r2SCAN predicts that the interstitially O-doped (2 -3 5)/(-1 0 -1) asymmetric GB (104°) in the MnP-type phase of NiSi (156 sites prescreened with a machine-learned potential, this one at rank 111 from the most stable, 0.79 solute atoms per square nanometre) (remark: not checked against measurements; may depend on the cell's size) has a segregation energy E_seg referenced to the lowest-energy site in bulk NiSi (negative = favorable) of -0.23 eV.